Task: estimate the r2SCAN meta-GGA result for Al2Ag7 (P-3m1).
Answer: mean atomic volume 17 Å³/atom

Q: What does HSE06 hybrid DFT give for ZnO?
A: The electron band mass is 0.24 m₀.
In the lab, it shows an electron mass of 0.27 m_e (wurtzite).

Task: estimate the HSE06 hybrid DFT result for AlGa4BP6 (P3m1).
Answer: electron band mass 0.25 m₀

Q: What does r2SCAN+D3(BJ) give for Au2GeSe3 (Cmc21) (biaxially strained by +0.75% in the (100) plane)?
A: The a-axis lattice constant is 11.62 angstrom, the lattice constant b is 8.296 angstrom, the unit cell dimension c is 6.401 angstrom, the density ρ is 7.570 g cm⁻³, the mean nearest-neighbour (NN) spacing is 2.392 angstrom and the minimum distance from Au to its nearest neighbors is 2.435 angstrom.

Q: What does PET-OMat-S+D3(BJ) (machine-learned potential) give for C4Cl3CoO4Ge (R3)?
A: The B0 is 8 GPa.

Task: estimate the r2SCAN meta-GGA result for Ga3Al3As2Sb4 (P3m1) (-0.8% biaxial strain in the (10-10) plane).
Answer: unit cell dimension c 20.82 angstrom, density ρ 4.767 g cm⁻³, mean nearest-neighbour (NN) spacing 2.555 angstrom, minimum distance from As to its nearest neighbors 2.455 angstrom, distance from As to its farthest first-shell neighbor 2.562 angstrom and lattice strain Δd/d0 of the (10-10) planes 0.542 %

Task: estimate the HSE06+D3(BJ) result for ZrP2O6H2 (P-3m1).
Answer: formation energy per atom -2.3 eV/atom

Task: estimate the PET-MAD-S 1.6 (machine-learned potential) result for CuTcF6 (R-3).
Answer: elastic stiffness c44 17.32 GPa, Poisson's ratio (Voigt–Reuss–Hill average) 0.305, longitudinal wave velocity of the polycrystalline aggregate 3.425 km s⁻¹, vt (polycrystal) 1.815 km s⁻¹ and Debye temperature from elastic constants 263.0 K